Simulation summary

r2SCAN run on oxygen impurity at the CSL Σ5 (210)[001] symmetric tilt boundary in fcc gold, lowest-energy interstitial site, one solute atom per 0.76 nm² (remark: this method missed its lab check) finished: solute segregation energy, referenced to an interstitial site in bulk Au (negative values favour segregation) = -0.54 eV